First-principles data

With r2SCAN, we obtain for Nb$_{4}$BC$_{7}$ (P$\bar{6}$m2, #187) (remark: doubtful: the cell and its end members may not have kept one structure) an excess enthalpy over a mechanical mixture of P63/mmc NbB$_{2}$ and P63/mmc NbC$_{2}$ of -63.38 meV atom⁻¹.